r2SCAN0 predicts that Ba2CuSi2O7 in P-421m, #113 (2 GPa) has a net magnetization of 0.1 μB per atom.